When Co2PdNi (space group R-3m) is calculated with DFT (PBEsol), the density of states within about 0.2 eV of the Fermi energy is 1.192 states/eV per atom, the DOS spin polarization near EF is -63.93 % and the largest atomic spin magnetic moment is 1.748 μ_B. We ran DFT (PBEsol) on the (100) surface plane of α-ThSi2-type lanthanum disilicide (space group I4₁/amd) (film thickness 10.7 Å) and found that its density of states within about 0.2 eV of the Fermi energy is 0.530 states/eV per atom. We ran DFT (PBE) on IrPdGe (space group P4/nmm) and found that its density of states within about 0.2 eV of the Fermi energy is 0.688 states/eV per atom, its c11 is 211.3 GPa, its c12 is 120.2 GPa, its c13 is 142.7 GPa, its c33 is 249.7 GPa and its c44 is -5.49 GPa. When the (001) surface plane of palladium (Pd) (film thickness 9.8 Å) is calculated with r2SCAN+SOC, the density of states within about 0.2 eV of the Fermi energy is 1.913 states/eV per atom. We ran revPBE on a (111) film of AlCu3 (about 8 Å thick, with Fe for the outermost Al) (remark: doubtful) and found that its density of states within about 0.2 eV of the Fermi energy is 0.784 states/eV per atom. We ran DFT (r2SCAN) on the (100) surface plane of ordered W₀.₅Mo₀.₅N (space group Imm2) (film thickness 8.6 Å) and found that its density of states within about 0.2 eV of the Fermi energy is 0.516 states/eV per atom. When hexagonal iron germanide is calculated with DFT (r2SCAN), the density of states within about 0.2 eV of the Fermi energy is 0.559 states/eV per atom, the DOS spin polarization near EF is -6.66 % and the largest atomic spin magnetic moment is 2.174 μ_B. As measured, it has an ordered moment of 1.7 μB (hexagonal, for Fe, neutron diffraction). When a nanosheet of WReSe₄ (space group Cm) (N = 3 layers) is calculated with DFT (r2SCAN), the density of states within about 0.2 eV of the Fermi energy is 0.365 states/eV per atom. We ran PBE+rVV10L on AuCu₂Sn (space group Ama2) and found that its density of states within about 0.2 eV of the Fermi energy is 0.261 states/eV per atom. We ran DFT (PBE) on a (111)-oriented film of Ni₃Fe (~8 Å thick, outermost Ni replaced by Pd) and found that its density of states within about 0.2 eV of the Fermi energy is 0.778 states/eV per atom and its largest atomic spin magnetic moment is 2.987 μ_B. When ThRu₂B₂ (space group Fddd) is calculated with DFT (PBEsol), the density of states within about 0.2 eV of the Fermi energy is 0.317 states/eV per atom. We ran DFT (PBEsol) on the (112̄0) surface plane of ScCu₂N₂Cl (space group P6̄m2) (film thickness 4.8 Å) and found that its density of states within about 0.2 eV of the Fermi energy is 0.762 states/eV per atom. We ran DFT (PBE) on the (112̄0) surface plane of ordered Hf₀.₅Zr₀.₅C (space group R3̄m) (film thickness 9.9 Å) and found that its density of states within about 0.2 eV of the Fermi energy is 0.320 states/eV per atom. When ReSSe (space group R3m) is calculated with PBE+D3(BJ), the density of states within about 0.2 eV of the Fermi energy is 0.687 states/eV per atom and the average vF is 3.537 10⁵ m/s. We ran DFT (PBEsol) on TiRhCoAl (space group P4mm) and found that its density of states within about 0.2 eV of the Fermi energy is 0.631 states/eV per atom, its average vF is 2.517 10⁵ m/s, its G_VRH is 74.71 GPa, its Hill-averaged Young's modulus is 199.5 GPa, its c11 is 258.1 GPa and its c12 is 186.1 GPa. We ran DFT (PBEsol) on the (0001) surface of C40 NbSi2 (space group P6222) (4.4 Å film) and found that its density of states within about 0.2 eV of the Fermi energy is 0.501 states/eV per atom. When ScNbS₄ (space group P2/m) is calculated with DFT (LDA), the density of states within about 0.2 eV of the Fermi energy is 0.144 states/eV per atom. When WMo3 (space group Immm) is calculated with DFT (LDA), the density of states within about 0.2 eV of the Fermi energy is 0.573 states/eV per atom and the average vF is 7.275 10⁵ m/s. When rock-salt lanthanum monoselenide is calculated with rev-vdW-DF2, the density of states within about 0.2 eV of the Fermi energy is 0.652 states/eV per atom and the average vF is 6.314 10⁵ m/s. We ran DFT (PBEsol) on the (101̄0) surface plane of TiTaC₂ (space group R3̄m) (film thickness 3.6 Å) and found that its density of states within about 0.2 eV of the Fermi energy is 0.374 states/eV per atom. When the (001) surface plane of CrB-type molybdenum monoboride (film thickness 6.1 Å) is calculated with DFT (LDA), the density of states within about 0.2 eV of the Fermi energy is 0.663 states/eV per atom. We ran DFT (PBEsol) on the (110) surface plane of NiCuAl₂ (space group P4/mmm) (film thickness 6.2 Å) and found that its density of states within about 0.2 eV of the Fermi energy is 0.413 states/eV per atom. We ran DFT (PBE) on the (0001) surface of Re2Cr (space group P-3m1) (19.7 Å film) (remark: doubtful) and found that its density of states within about 0.2 eV of the Fermi energy is 1.088 states/eV per atom. When the (010) surface plane of ordered RuP₀.₅As₀.₅ (space group Pmc2₁) (film thickness 19.5 Å) is calculated with DFT (PBE), the density of states within about 0.2 eV of the Fermi energy is 0.546 states/eV per atom.